Calculated properties

NbV$_{2}$O$_{6}$ in C2/m, monoclinic was studied in r2SCAN+U (remark: the magnetic order is undecided), where its maximum local moment m$_{max}$ equals 1.30 μB, its μ_0M_s equals 0.32 T, its magnitude of the spin polarization at the Fermi level equals 100 % and its E(lowest non-FM order) − E(FM) equals 0.0 meV per magnetic atom.
CuPdO$_{2}$ in I4$_{1}$22, tetragonal was studied in r2SCAN+U, where its maximum local moment m$_{max}$ equals 0.65 μB, its μ_0M_s equals 0.00 T and its E(lowest non-FM order) − E(FM) equals -22 meV per magnetic atom.
Within r2SCAN+U, MnV$_{4}$O$_{5}$ in R$\bar{3}$m, rhombohedral is found to have a maximum local moment m$_{max}$ of 4.23 μB, a μ_0M_s of 0.00 T and an E(lowest non-FM order) − E(FM) of -251 meV per magnetic atom.
KLaReTcO6 in C2/m was studied in HSE, where its maximum local moment m$_{max}$ equals 1.45 μB, its μ_0M_s equals 0.00 T and its E(lowest non-FM order) − E(FM) equals -399 meV per magnetic atom.
VCo$_{3}$Ni$_{4}$ in I4/mmm, tetragonal was studied in r²SCAN, where its maximum local moment m$_{max}$ equals 2.15 μB, its μ_0M_s equals 0.74 T and its magnitude of the spin polarization at the Fermi level equals 78 %.
Within r²SCAN, Ba$_{2}$Mn$_{2}$P$_{3}$H in Cmcm, orthorhombic is found to have a maximum local moment m$_{max}$ of 3.96 μB, a μ_0M_s of 0.00 T and an E(lowest non-FM order) − E(FM) of -296 meV per magnetic atom.
tetragonal SrCuO$_{2}$ was studied in r2SCAN+U+rVV10, where its maximum local moment m$_{max}$ equals 0.54 μB, its μ_0M_s equals 0.00 T and its E(lowest non-FM order) − E(FM) equals -128 meV per magnetic atom.
Ho$_{2}$CrO$_{2}$S$_{4}$ in P$\bar{3}$m1, trigonal was studied in r2SCAN+rVV10 (remark: 4f moments left out; the magnetic order is undecided), where its maximum local moment m$_{max}$ equals 2.87 μB, its μ_0M_s equals 0.21 T and its E(lowest non-FM order) − E(FM) equals 0.0 meV per magnetic atom.
HfRhAg2O5 in #11 was studied in r²SCAN, where its maximum local moment m$_{max}$ equals 0.49 μB, its μ_0M_s equals 0.00 T and its E(lowest non-FM order) − E(FM) equals -3 meV per magnetic atom.
Within r²SCAN, V3Fe5Zn2 in R-3m is found to have a maximum local moment m$_{max}$ of 2.71 μB, a μ_0M_s of 0.73 T and a magnitude of the spin polarization at the Fermi level of 28 %.
Within HSE, Cd$_{3}$MnFe$_{4}$Ga$_{4}$S$_{16}$ in P$\bar{4}$2m, tetragonal (remark: the magnetic order is undecided) is found to have a maximum local moment m$_{max}$ of 4.29 μB, a μ_0M_s of 0.09 T and an E(lowest non-FM order) − E(FM) of -321 meV per magnetic atom.
Mn$_{3}$B in P4$_{2}$/n, tetragonal was studied in r²SCAN, where its maximum local moment m$_{max}$ equals 2.78 μB, its μ_0M_s equals 0.00 T and its magnitude of the spin polarization at the Fermi level equals 0.00 %.
BaV3NS4 in Pm was studied in r²SCAN (remark: the magnetic order is undecided), where its maximum local moment m$_{max}$ equals 1.86 μB, its μ_0M_s equals 0.00 T, its magnitude of the spin polarization at the Fermi level equals 22 % and its E(lowest non-FM order) − E(FM) equals -17 meV per magnetic atom.
Within r²SCAN, Li$_{2}$NbV$_{4}$Mo$_{7}$N$_{16}$ in Amm2, orthorhombic is found to have a maximum local moment m$_{max}$ of 0.94 μB, a μ_0M_s of 0.00 T, a magnitude of the spin polarization at the Fermi level of 0.00 % and an E(lowest non-FM order) − E(FM) of -64 meV per magnetic atom.
Within r2SCAN+U, AgFe$_{2}$OF$_{5}$ in Pmma, orthorhombic is found to have a maximum local moment m$_{max}$ of 3.94 μB, a μ_0M_s of 0.00 T and an E(lowest non-FM order) − E(FM) of -183 meV per magnetic atom.
Within r²SCAN, MnInSi in P2$_{1}$, monoclinic is found to have a maximum local moment m$_{max}$ of 3.05 μB, a μ_0M_s of 0.00 T, a magnitude of the spin polarization at the Fermi level of 0.00 % and an E(lowest non-FM order) − E(FM) of -50 meV per magnetic atom.
Within r²SCAN, Sr$_{6}$(O$_{2}$)$_{7}$ in P2$_{1}$/m, monoclinic is found to have a maximum local moment m$_{max}$ of 0.30 μB, a μ_0M_s of 0.04 T, a magnitude of the spin polarization at the Fermi level of 95 % and an E(lowest non-FM order) − E(FM) of -26 meV per magnetic atom.
Within r2SCAN+rVV10, Sn$_{2}$NbSiS$_{6}$ in P1, triclinic is found to have a maximum local moment m$_{max}$ of 0.33 μB and an E(lowest non-FM order) − E(FM) of -7 meV per magnetic atom.
NiAsO$_{3}$ in R$\bar{3}$, rhombohedral was studied in r2SCAN+U, where its maximum local moment m$_{max}$ equals 1.71 μB, its μ_0M_s equals 0.45 T and its E(lowest non-FM order) − E(FM) equals 2 meV per magnetic atom.
Within r²SCAN, TaGa$_{2}$Ge$_{2}$ in I4/mmm, tetragonal is found to have a maximum local moment m$_{max}$ of 0.30 μB, a μ_0M_s of 0.00 T, a magnitude of the spin polarization at the Fermi level of 0.00 % and an E(lowest non-FM order) − E(FM) of -12 meV per magnetic atom.
CrVSiO$_{4}$F in C2/c, monoclinic was studied in r²SCAN, where its maximum local moment m$_{max}$ equals 2.64 μB, its μ_0M_s equals 0.10 T, its magnitude of the spin polarization at the Fermi level equals 59 % and its E(lowest non-FM order) − E(FM) equals -113 meV per magnetic atom.
Within r²SCAN, Y$_{2}$Cr$_{3}$Sn$_{5}$ in Pmmn, orthorhombic is found to have a maximum local moment m$_{max}$ of 3.22 μB, a μ_0M_s of 0.18 T and a magnitude of the spin polarization at the Fermi level of 12 %.
Within r2SCAN+U, Ba$_{2}$FeCrO$_{5}$ in Pmma, orthorhombic is found to have a maximum local moment m$_{max}$ of 3.56 μB, a μ_0M_s of 0.00 T and an E(lowest non-FM order) − E(FM) of -182 meV per magnetic atom.
Fe$_{3}$GaO$_{6}$ in R3, rhombohedral was studied in r2SCAN+U, where its maximum local moment m$_{max}$ equals 3.93 μB, its μ_0M_s equals 0.58 T and its E(lowest non-FM order) − E(FM) equals -166 meV per magnetic atom.